Within r2SCAN+U, Fr3VOF5 in I4mm is found to have an ab-plane effective electron mass of 6.0 m₀ and an effective electron mass in the c direction of 5.4 m₀.
Within r2SCAN+rVV10, CsInP2Se7 in C2 is found to have an electron effective mass me* at 4° to [101] of 0.54 m₀, an electron effective mass me* at 21° to [10−1] of 1.2 m₀ and an electron effective mass me* along the b direction of 3.5 m₀.
PuTa3O10 in Fddd was studied in r2SCAN, where its effective electron mass in the c direction equals 4.3 m₀ and its electron effective mass me* along the a direction equals 19 m₀.
TaSbF10 in P-1 was studied in r2SCAN+rVV10, where its electron effective mass me* along the a direction equals 1.1 m₀, its electron effective mass me* at 13° to [1−1−1] equals 1.4 m₀ and its electron effective mass me* at 9° to [01−1] equals 1.8 m₀.
Li4CoGeO6 in C2 was studied in r2SCAN+U, where its electron effective mass me* at 4° to [101] equals 7.5 m₀, its electron effective mass me* along the b direction equals 26 m₀ and its electron effective mass me* at 3° to [10−1] equals 41 m₀.
Within r2SCAN, SrLa3MgAlO8 in Amm2 is found to have an electron effective mass me* along the a direction of 0.54 m₀, an electron effective mass me* along the b direction of 0.54 m₀ and an effective electron mass in the c direction of 0.85 m₀.
Within r2SCAN+rVV10, CsTbZnS3 in Cmcm is found to have an electron effective mass me* along the a direction of 0.29 m₀, an effective electron mass in the c direction of 1.4 m₀ and an electron effective mass me* along the b direction of 1.8 m₀.
K2CdZnAs2 in Ibam was studied in r2SCAN+rVV10, where its effective electron mass in the c direction equals 0.16 m₀, its electron effective mass me* along the a direction equals 0.16 m₀ and its electron effective mass me* along the b direction equals 3.0 m₀.
Rb2TlBiO4 in I-4 was studied in r2SCAN, where its ab-plane effective electron mass equals 1.1 m₀ and its effective electron mass in the c direction equals 4.4 m₀.
Within r2SCAN, Ca3LaP2N in Immm is found to have an electron effective mass me* along the a direction of 0.19 m₀, an electron effective mass me* along the b direction of 0.73 m₀ and an effective electron mass in the c direction of 0.79 m₀.
Within r2SCAN, Ba3Y2H2O5 in Imm2 is found to have an electron effective mass me* along the a direction of 1.6 m₀ and an effective electron mass in the c direction of 2.0 m₀.
Within r2SCAN+rVV10, B2P2N2Br4Cl6 in Cmce is found to have an electron effective mass me* along the a direction of 2.9 m₀, an electron effective mass me* along the b direction of 4.7 m₀ and an effective electron mass in the c direction of 16 m₀.
Within r2SCAN+U, Sr12Mn6O23 in P-1 is found to have a me* along [1−11] of 0.30 m₀ and an electron effective mass me* at 14° to [11−1] of 0.59 m₀.
AgP3O8 in C2/m was studied in r2SCAN, where its electron effective mass me* at 9° to [10−1] equals 0.46 m₀, its electron effective mass me* along the b direction equals 0.57 m₀ and its electron effective mass me* at 10° to [101] equals 0.70 m₀.
Within r2SCAN+U+rVV10, Cs2MoBr2Cl4 in I4/mmm is found to have an ab-plane effective electron mass of 2.3 m₀.
Within r2SCAN, RbLuP2S6 in P-1 is found to have an electron effective mass me* at 7° to [011] of 0.87 m₀, a me* at 28° from a of 2.3 m₀ and an electron effective mass me* at 9° to [1−11] of 3.0 m₀.
Within r2SCAN+rVV10, ReO2Cl3 in Pnnm is found to have an electron effective mass me* along the b direction of 8.9 m₀ and an electron effective mass me* along the a direction of 19 m₀.
Within r2SCAN+rVV10, C8H14O10S2 in P21 is found to have an electron effective mass me* along the b direction of 1.7 m₀.
Within r2SCAN+U+rVV10, vanadium oxydibromide (VOBr2) in Immm is found to have an electron effective mass me* along the a direction of 0.24 m₀ and an electron effective mass me* along the b direction of 0.43 m₀.
Within r2SCAN+U+rVV10, C8H13BaCoNO10 in P-1 is found to have an effective mass mn* for electrons 11° away from the c axis of 7.1 m₀ and a conduction-band effective mass at 18° to the b direction of 19 m₀.
TlSrTiBr6 in Cc was studied in r2SCAN+U+rVV10, where its electron effective mass me* at 11° to [101] equals 5.6 m₀, its electron effective mass me* along the b direction equals 18 m₀ and its electron effective mass me* at 16° to [10−1] equals 20 m₀.
Within r2SCAN+U, Sr3MnSi2O8 in P-3m1 is found to have an ab-plane effective electron mass of 0.44 m₀ and an effective electron mass in the c direction of 0.48 m₀.
Pb3Zr2TiO9 in P3m1 was studied in r2SCAN, where its ab-plane effective electron mass equals 2.0 m₀ and its effective electron mass in the c direction equals 2.3 m₀.
La3AsTe6 in Cmc21 was studied in r2SCAN+rVV10, where its electron effective mass me* along the a direction equals 0.57 m₀, its electron effective mass me* along the b direction equals 0.72 m₀ and its effective electron mass in the c direction equals 1.4 m₀.
CuZn2WO6 in P21/c was studied in r2SCAN, where its electron effective mass me* along the a direction equals 2.8 m₀, its electron effective mass me* along the b direction equals 3.0 m₀ and its electron effective mass perpendicular to the ab plane equals 49 m₀.
Within r2SCAN+rVV10, Cs2LiNp3S8 in P1 is found to have a me* at 7° from a of 1.2 m₀ and a conduction-band effective mass 12° off the ac-plane normal of 7.4 m₀.
Within r2SCAN+U, Mn3In2Sb3O14 in C2/m is found to have an electron effective mass me* along the b direction of 0.28 m₀, an effective mass mn* for electrons 17° away from the c axis of 0.29 m₀ and an effective mass of electrons at an angle of 17° to the normal of the (100) plane of 0.32 m₀.
CoInTiTe3 in P21/m was studied in r2SCAN+rVV10, where its electron effective mass me* along the b direction equals 1.4 m₀, its me* at 4° from a equals 2.1 m₀ and its effective electron mass at 4° to the ab-plane normal equals 8.2 m₀.
Ta2Pd3S8 in Pbam was studied in r2SCAN, where its effective electron mass in the c direction equals 0.39 m₀, its electron effective mass me* along the a direction equals 1.1 m₀ and its electron effective mass me* along the b direction equals 2.7 m₀.
Within r2SCAN, Cd2VO3(PO4) in Cm is found to have an electron effective mass perpendicular to the ab plane of 5.3 m₀, an electron effective mass me* along the b direction of 7.6 m₀ and an electron effective mass me* along the a direction of 8.3 m₀.
Cs3GaS3 in C2/m was studied in r2SCAN+rVV10, where its electron effective mass me* at 11° to [101] equals 0.31 m₀, its electron effective mass me* along the b direction equals 0.34 m₀ and its electron effective mass me* at 5° to [10−1] equals 0.49 m₀.
LaInTeO6 in P-31c was studied in r2SCAN, where its ab-plane effective electron mass equals 0.49 m₀ and its effective electron mass in the c direction equals 0.59 m₀.